Simulation summary

Ru(0001) (clean surface), surface Ru atom (bonded to H and 9 Ru, and to Al of the adsorbate; level with the adsorbate-free surface's top heavy atom; one of 3 alike) beside intact adsorbed AlH3(NMe3), surface coverage 0.99 nm⁻² by r²SCAN+rVV10 -> Ru-H bond distance 1.69 Å, shortest Ru-Ru bond distance 2.61 Å, largest bonded Ru–Ru distance 2.87 Å, Ru–Al(ads) bond length 2.42 Å